With TASK, we obtain for BiLuO₈SbY in C2 an average electron effective mass of 0.55 mₑ.

Calculations on a molybdenum atom occupying a bismuth lattice site in BaBiLaNiO₆ in Cm (1 in every 4 substituted) with GGA-PBEsol yield a net magnetic moment of the simulation cell (spin only) of 3 μ_B and a largest local magnetic moment (spin contribution) of 0.829 μ_B.

Calculations on BaNb₂O₈Zr in P-3m1 with HSE yield a calculated band-gap energy of 5.7 eV.

Calculations on ordered AgCl₀.₅I₀.₅ in I-42d with optPBE-vdW yield an E_form of -0.5 eV per atom.

With GGA-PBEsol, we obtain for a bismuth atom occupying a platinum lattice site in Cu3Au-type Ni₃Pt (1 in every 8 substituted) (remark: doubtful) a net magnetic moment of the simulation cell (spin only) of 15.5 μ_B.

With GGA-PBEsol, we obtain for a neutral palladium vacancy in FePd₄Pt₄ in I4/mmm (supercell size: 27 atoms, reference: pure elements) an energy of formation of 1.6 eV.

Calculations on a neutral yttrium vacancy (site 2 of 3) in As₆LaY₅ in C2/m (supercell size: 36 atoms, reference: pure elements) with PET-MAD-S 1.6 (machine-learned potential) yield an energy of formation of 6.1 eV.

With PBEsol+D3(BJ), we obtain for In₃Se₄ in P-43m a Poisson's ratio νH in the Hill approximation of 0.401.